First-principles data

Formula, Symmetry, measured, Theory, Shear modulus G [GPa], E-modulus [GPa]
Ho2OsAl3, P63/mmc, -, r2SCAN meta-GGA, 74, 183
D022 TiAl3, I4/mmm, "shear modulus = 93 GPa (tI8, polycrystal, average of single-crystal constants), Young's modulus = 216 GPa (DO_22, 298 K)", r2SCAN meta-GGA, 97, 228
NbWFe4, P63mc, -, r2SCAN meta-GGA, 113, 284
SrCd2O3, C2/m, -, r2SCAN meta-GGA, 49, 131
Sr4Mn2NCl9, P-421m, -, r2SCAN+U+rVV10, 16, 43
Ni2InRuO6, R3, -, r2SCAN+U, 79, 208
Co4Rh5Pt, C2221, -, r2SCAN meta-GGA, 88, 236
RuRe2O6, P42/mnm, -, r2SCAN meta-GGA, 120, 318
FePtAl2, Fm-3m, -, r2SCAN meta-GGA, 87, 220
MnIr2Al4, R-3m, -, r2SCAN meta-GGA, 86, 220
Cu5Co13O24, I-4m2, -, r2SCAN+U, 88, 232
manganese disilicide, Cmce, -, r2SCAN meta-GGA, 111, 265
Mg3Ni2Fe7O15F, R3m, -, r2SCAN meta-GGA, 64, 169
Bi2RuO6, C2/c, -, r2SCAN meta-GGA, 51, 129
Cu2NiO2, C2/c, -, r2SCAN+U, 23, 64
copper disulfide, C2/m, -, r2SCAN meta-GGA, 29, 77
NaMgSi3N5, P21, -, r2SCAN meta-GGA, 112, 279
Mn2Co2Al3, I4/mmm, -, r2SCAN meta-GGA, 108, 250
BaMn2Sb2, I4/mmm, -, r2SCAN meta-GGA, 21, 53
TiNb2Fe2Co2Zn, P-4m2, -, r2SCAN meta-GGA, 84, 215
Li3MnAl2NbO7, R3m, -, r2SCAN+U, 91, 228
Fe6CSb2, P-3m1, -, r2SCAN meta-GGA, 39, 105
TaNb2O8, C2/m, -, r2SCAN meta-GGA, 63, 170
Rb9Pt2C4I5, C2/m, -, r2SCAN+rVV10, 9, 23
Hf2Ti2C3, C2/m, -, r2SCAN meta-GGA, 151, 359
YSiO2N, Pnma, -, r2SCAN meta-GGA, 142, 357
CuAu2O4, Fddd, -, r2SCAN meta-GGA, 31, 84
thorium ditelluride, Pnma, -, GGA-PBEsol, 24, 65
Y2Fe4AlSi3, Amm2, -, r2SCAN meta-GGA, 53, 137
Ta7Re3Au, I4mm, -, r2SCAN meta-GGA, 98, 259
BaLa2SnTe2, P-3m1, -, r2SCAN meta-GGA, 25, 63
CaIrO4, Pbcn, -, r2SCAN meta-GGA, 36, 96